compound; symmetry; functional; mean density of states in a window of roughly ±0.4 eV centred on EF [states/eV per atom]
Mo4Nb3Ti; Pmmm, no. 47; vdW-DF-cx; 0.968